[DD-r2SCAN] diamond cubic Si (Fd-3m), silicon vacancy, minimum-energy configuration at every charge state (remark: the spin is unsure): relaxation volume (charge -1, Fermi level at the valence band top) = -20.6 Å³, relaxation volume (charge -1, Fermi level at the conduction band bottom) = -17.9 Å³, slope of the formation energy with tensile biaxial strain in the (001) plane (charge -1, Fermi level at the valence band top, minimum over orientations) = 78 meV/%, slope of the formation energy with tensile biaxial strain in the (001) plane (charge -1, Fermi level at the valence band top, maximum over orientations) = 328 meV/%, slope of the formation energy with tensile strain under uniaxial stress along [110] (charge -1, Fermi level at the valence band top, minimum over orientations) = 37 meV/%, slope of the formation energy with tensile strain under uniaxial stress along [110] (charge -1, Fermi level at the valence band top, maximum over orientations) = 232 meV/%
[RPBE] half-Heusler MgAuSn (F-43m): lattice constant a = 6.579 Å [experiment: a = 6.41 Å (filled zinc blende type)]
[DFT (r2SCAN)] amorphous 2:1:1 indium-gallium-zinc oxide, O atom (bonded to 1 In, 1 Ga and 1 Zn; 3.43 Å from the defect) at interstitial H (charge -1; as H on metal; nearest metals In at 1.7 Å, In at 2.1 Å, Zn at 2.5 Å, In at 3.2 Å and In at 3.4 Å) (remark: not checked against measurements; a learned potential made the glass; usually not the lowest form at this charge; includes a lasting rearrangement of the glass; without the cell's charged background, about 0.2 eV higher per unit of positive charge; with the core hole its sign may differ): initial-state O 1s binding-energy shift (relative to its element's mean in the defect-free film) = -0.42 eV, initial-state O 1s binding-energy shift (relative to the same atom without the defect) = -0.23 eV
[DFT-PBEsol] Ga0.75Sc0.25N, layered hexagonal, buckling suppressed by constraint, Lu dopant on 12.5% of cation sites, relaxed lattice parameters and positions (zero stress), one Ga30Sc12Lu6N48 SQS, no configurational averaging (remark: not checked against measurements): lattice constant a = 3.488 Å, lattice constant c = 4.587 Å
[DFT (r2SCAN)] hafnium nickel silicide (HfNi2Si2) (I4/mmm) (remark: not checked against measurements): share of the projected density of states at the Fermi level (Hf s orbitals) = 1 %, share of the projected density of states at the Fermi level (Hf p orbitals) = 1 %, share of the projected density of states at the Fermi level (Hf d orbitals) = 29 %, share of the projected density of states at the Fermi level (Si s orbitals) = 2 %, share of the projected density of states at the Fermi level (Si p orbitals) = 16 %, share of the projected density of states at the Fermi level (Si d orbitals) = 1 %
[HSE06 on r2SCAN+rVV10 geometries] an NbOI2-type monolayer of NbOBr2, at +4% strain along the halogen-bridged axis with the other axis held, relaxed from a polar start (remark: not checked against measurements): valence band maximum relative to the vacuum above (at X) = -6.311 eV, conduction band minimum relative to the vacuum above (at Y) = -4.628 eV
[HSE06 (partly with r2SCAN force constants) + T-matrix and Boltzmann transport] 4H-SiC, barium-on-silicon substitution, 4H, Si(k) site, q = -2, defect concentration 1×10²⁰ cm⁻³, free-carrier scattering neglected, directionally averaged (remark: the same calculation in r2SCAN missed its lab check on dopants that give free carriers; from a small supercell, whose images affect the defect strongly): lattice thermal conductivity at 300 K (with only the defect's mass change) = 167 W/(m K)
[HSE06 at r2SCAN's lattice] beta-Si3N4 (P63/m), S on N's site, charge +1, C3h symmetry, atom: the defect's S, with 3 Si as neighbours: single-atom (Einstein) wavenumber (stiffest axis, with all other atoms held) = 503 cm-1
[RPBE//rev-vdW-DF2] adsorbed cyclo-C(CH3)CH2CH2CH2CH on the (211) surface of iridium (remark: the same calculation in rev-vdW-DF2 missed its lab check on binding energies): harmonic free energy of adsorption at 10 Pa (200 °C) = 0.48 eV, harmonic free energy of adsorption at 10 Pa (300 °C) = 0.76 eV, harmonic free energy of adsorption at 10 Pa (400 °C) = 1.04 eV
[ωB97M-V//ωB97X-D3(BJ)] the gas-phase dissociative electron attachment e⁻ + MoO(acac)2 → MoO(acac)⁻ + acac, acac: acetylacetonato (remark: not checked against measurements; spin-contaminated): thermochemical threshold energy at 0 K = 3.47 eV
[harmonic transition-state theory on rev-vdW-DF2] decomposition of surface-bound CH3N(CH3)CH2CN(CH2)CH3 to surface-bound CH3N(CH2)CCH2 and N(CH3)2 on silicon-terminated NiSi2(111) (remark: this method missed its lab check on barriers): log10 of the forward rate constant in s⁻¹ (200 °C) = 8.0, log10 of the forward rate constant in s⁻¹ (300 °C) = 9.1, log10 of the forward rate constant in s⁻¹ (400 °C) = 9.8, log10 of the backward rate constant in s⁻¹ (300 °C, per site at unit coverages) = 2.3
[DFT (r2SCAN)] amorphous 3:1:2 indium-gallium-zinc oxide, H atom (neighbours In at 1.87 Å (which has 4 O), In at 2.10 Å (4 O); nearest O at 2.91 and 2.93 Å) at an O vacancy holding one H (charge +1; as H on metal; the missing O was bonded to 3 In; nearest metals In at 2.1 Å, In at 2.2 Å, In at 2.6 Å, Zn at 3.3 Å and Zn at 3.5 Å) (remark: such values missed their lab check, which had only other elements; a learned potential made the glass): quadrupole coupling C_Q of ²H = 0.050 MHz, field-gradient asymmetry η = 0.16